Calculated properties

Compound & Symmetry & Functional & Remark & ΔE_mix vs. I4122 CdAs₂ and I4122 CdP₂ [meV atom⁻¹] \\
\hline
CdAsP & I212121 & B1WC & doubtful: it includes the strain energy of another functional's geometry & 22.80 \\